Within r2SCAN+rVV10, P_Ge in Ca₂GaGeAs (P2₁/m) (1 in 6) (remark: doubtful: it includes the strain energy of another functional's geometry) is found to have a ΔE_sub of -0.45 eV.
Bi_Sn in Cu₂CdSnS₃Se (Cm) (1 in 4) was studied in GGA-PBEsol (remark: doubtful), where its net spin magnetic moment per cell equals 0.240 μ_B and its largest local magnetic moment (spin contribution) equals 0.026 μ_B.
Within GGA-PBEsol, Sr_K in potassium hexafluoromanganate(IV) (Fm3̄m) (1 in 8) is found to have a ΔE_sub of -2.25 eV.
A (101̄1) slab of AlB2-type titanium diboride (6.1 Å film) was studied in HSE12s, where its theoretical electronic band gap equals 0.00 eV. When bulk TiB2 (P6/mmm) is measured, the band gap is 0 eV (a metal, no gap).
A (110) slab of HfTiNbPd (P4mm) (6.9 Å film) was studied in HSE, where its workfunction equals 4.10 eV.
Within N12, Mn_Sc in ScNiZn₄ (Pmma) (1 in 4) is found to have a DOS within ~0.4 eV of EF of 0.504 states/eV per atom, a spin polarization near EF of -7.26 %, a net spin magnetic moment per cell of 3.37 μ_B and a largest local magnetic moment (spin contribution) of 3.511 μ_B.
Neutral V_Zr (next to 1 Hf, 12 Zn and 3 Zr) in HfZr₂NbZn₈ (Cm) (36-atom cell, from the pure elements) was studied in DFT-LDA (remark: doubtful: it includes the strain energy of another functional's geometry), where its E_f equals 2.69 eV.
Within MS1, ordered In₀.₅Ga₀.₅P₀.₇₅As₀.₂₅ (Fmm2) is found to have a theoretical widest band gap in the vicinity of the Fermi level of 1.020 eV and a theoretical gap between the highest occupied and lowest unoccupied levels of 1.020 eV.
Within r²SCAN, a (001) slab of CuI₂Br (P2₁/m) (10.3 Å film) is found to have a theoretical electronic band gap of 0.00 eV.
Within DFT-LDA, a (0001) slab of MgCrO₃ (R3̄) (9.1 Å film) (remark: doubtful: it includes the strain energy of another functional's geometry) is found to have a surface formation energy of 1.05 J/m².
Within PET-OMat-S (machine-learned potential), neutral V_Hf in ordered Hf₀.₅Zr₀.₅SSe (P2₁/m) (24-atom cell, from the pure elements) (remark: doubtful: it includes the strain energy of another functional's geometry) is found to have an E_f of 5.89 eV.
Within HSE, neutral V_Hf in HfZr₂N (Immm) (36-atom cell, from the pure elements) (remark: doubtful: it includes the strain energy of another functional's geometry) is found to have an E_f of 4.14 eV.
A (110) slab of CoPtCu₂ (P4mm) (7.5 Å film) was studied in HISS (remark: doubtful: it includes the strain energy of another functional's geometry), where its surface formation energy equals 1.62 J/m².
Within GGA-PBEsol, Te substituting for Sb in a sheet of SbSeO (1 in 10) is found to have a ΔE_sub of 1.62 eV.
A (101̄1) slab of IrPt₃Ni₃ (R3̄) (11.0 Å film) was studied in GGA-PBEsol, where its surface formation energy equals 2.54 J/m².
Neutral Vac_V in V₆WSi (Pm3̄) (32-atom cell, from the pure elements) was studied in TM (remark: doubtful: it includes the strain energy of another functional's geometry), where its E_f equals 3.27 eV.
Fe₂Co₃Pd₂ (C2/m) was studied in HISS (remark: doubtful: it relaxed to a cell whose proportions differ from the given one's by over 8%), where its volume equals 13.8 Å3/atom.
A (101) slab of rubidium calcium chloride (P4/mbm) (4.4 Å film) was studied in TASK, where its VBM depth below vacuum equals 7.35 eV.
Ta_Ga in gallium arsenide (1 in 16) was studied in HSE, where its theoretical gap between the highest occupied and lowest unoccupied levels equals 0.878 eV, its net spin magnetic moment per cell equals 2 μ_B and its largest local magnetic moment (spin contribution) equals 1.204 μ_B.
Within vdW-DF3-opt2, Zr_Hf in HfNb₂C₂ (C2/m) (1 in 7) is found to have a DOS within ~0.4 eV of EF of 0.343 states/eV per atom.
CuTl₂PbN₆O₁₂ (Fmmm) was studied in GGA-PBEsol (remark: doubtful), where its DOS within ~0.4 eV of EF equals 0.169 states/eV per atom.
A neutral Ga vacancy (5-fold site) in Ba2MgGa3Al4 (P-4m2) (30-atom cell) was studied in r²SCAN, where its mean radial shift ⟨Δr⟩ of the defect's first neighbours (negative if inward) equals 0.006 Å and its largest displacement of a host atom equals 0.072 Å.
A (100) slab of MnCo (Pmma) (5.8 Å film) was studied in DFT-LDA (remark: doubtful: it includes the strain energy of another functional's geometry), where its surface formation energy equals 3.53 J/m².
Within PBEsol+DMFT, a neutral Cr-on-Al antisite in CrPt2Al (P4/mmm) (32-atom cell) is found to have a maximum long-time d-shell magnetic moment in the paramagnetic phase of 3.951 μ_B and a largest instantaneous d-shell magnetic moment of 4.098 μ_B.
Neutral V_Al (next to 4 P) in Al₈NP₇ (P4̄m2) (64-atom cell) was studied in r²SCAN, where its mean radial shift ⟨Δr⟩ of the defect's first neighbours (negative if inward) equals -0.123 Å and its largest displacement of a host atom equals 0.324 Å.
Al_Si (5-fold site) in GdCoSi₃ (I4mm) (1 in 15) was studied in r²SCAN, where its DOS within ~0.4 eV of EF equals 0.311 states/eV per atom, its spin polarization near EF equals 0.03 %, its net spin magnetic moment per cell equals 34.77 μ_B and its largest local magnetic moment (spin contribution) equals 7.056 μ_B.
A neutral C-on-N antisite (next to 6 Zr) in Zr4NbCN4 (R-3m) (30-atom cell, from the pure elements) was studied in optPBE-vdW (remark: doubtful: it includes the strain energy of another functional's geometry), where its E_f equals 1.70 eV.
Within r²SCAN, a (010) slab of V₃B₄ (Immm) (6.0 Å film) is found to have a magnetization M of 0.29 μ_B/atom.
S_O in NaBi₃O₄Br₂ (Amm2) (1 in 12) was studied in DFT-LDA, where its theoretical widest band gap in the vicinity of the Fermi level equals 1.807 eV and its theoretical gap between the highest occupied and lowest unoccupied levels equals 1.807 eV.
scandium niobate (C2/m) was studied in GGA-PBEsol, where its volume equals 13.6 Å3/atom.
Within GGA-PBEsol, a (100) slab of PrCu₂Sn₂ (P4/nmm) (6.6 Å film) is found to have a DOS within ~0.2 eV of EF of 1.812 states/eV per atom, a spin polarization near EF of 73.91 % and a largest local magnetic moment (spin contribution) of 2.265 μ_B.
VW₃ (Immm) was studied in r2SCAN+SOC (remark: doubtful: the average over energy may be far from the value at the Fermi level itself, and can even change the other way), where its DOS within ~0.4 eV of EF equals 0.427 states/eV per atom.